| Formula | Space group | Case | Functional | Remark | f_res,min from the phonon scattering phase shifts, sharp or broad resonance [THz] |
|---|---|---|---|---|---|
| 3C-SiC | #216 | interstitial nitrogen atom (N_i), neutral, 1 unpaired electron | HSE06 (partly with r2SCAN force constants) + T-matrix | not checked against measurements; leaves out scattering by the defect's spin or reorientation; from a small supercell, whose images affect the defect strongly | 4.7 |
| periclase (MgO) | - | magnesium-site palladium (Pd_Mg), neutral, 2 unpaired electrons | HSE06 (partly with r2SCAN force constants) + T-matrix | not checked against measurements; leaves out scattering by the defect's spin or reorientation | 5.1 |
| c-BN | - | boron-site germanium (Ge_B), charge +1 | r2SCAN + T-matrix | not checked against measurements; the defect's scattering is probably a little low; a charged defect's resonance can depend on the cell's size | 7.9 |
| rutile SnO2 | - | oxygen-site selenium (Se_O), neutral, Se relaxed off the site | r2SCAN + T-matrix | not checked against measurements | 2.6 |
| GaInZnO4 | #160 | gallium-site titanium (Ti_Ga), ordered model, charge +1 | PBEsol (partly with r2SCAN force constants) + T-matrix | not checked against measurements; the defect's scattering is probably a little low; a charged defect's resonance can depend on the cell's size; the real, disordered material conducts heat much less well | 2.9 |
| zinc-blende InAs | #216 | indium-site phosphorus (P_In), charge +2 | HSE06 (partly with r2SCAN force constants) + T-matrix | not checked against measurements; the defect's scattering is probably a little low; a charged defect's resonance can depend on the cell's size | 2.6 |